DFT results

crystal, system, method, remark, result
"freestanding (001)-oriented film of θ-phase Al2O3 (C2/m, 4 cation layers thick)", "11.8 x 2.9 x 5.6 Å reference cell for hkl, uncovered surfaces", r2SCAN on r2SCAN+rVV10 geometries, not checked against measurements; it may have no barrier to the lower form; only metastable, absolute vacuum-level difference between the two surfaces 2.39 eV
free-standing (001) slab of tetragonal (P42/nmc) Hf0.5Zr0.5O2 with 6 cation layers, "indices in the a, b, c = 3.6, 3.6, 5.2 Å setting, Hf/Zr alternating plane by plane, after adsorption of 1 HF per side per 26 Å² cell", LDA on r2SCAN+rVV10 geometries, "not checked against measurements; the film left that phase as it relaxed, and what it became depends on the search; sensitive to the arrangement of H", absolute vacuum-level difference between the two surfaces 0.12 eV
a free-standing (0001) film of 4 cation layers cut from hexagonal (P-3m1) La2O3, "indexed on a 3.9 × 3.9 × 6.1 Å cell, 2×2 cell, with 1 H2O taken up on each face per 53 Å² cell", PBEsol on r2SCAN+rVV10 geometries, not checked against measurements; it may have no barrier to the lower form; sensitive to the arrangement of H; only metastable, absolute vacuum-level difference between the two surfaces 0.00 eV
unsupported 8-cation-layer HfO2 (011) slab cleaved from the centrosymmetric orthorhombic Pbcn phase, "Miller indices referred to a 4.9 × 5.7 × 5.2 Å cell, 2 H2O adsorbed per 38 Å² surface cell on each side", r2SCAN+rVV10, not checked against measurements; sensitive to the arrangement of H, "absolute vacuum-level difference between the two surfaces 0.04 eV; ionization energy shift with respect to the bare film (referenced to the bulk band edge, average of both faces) -0.46 eV"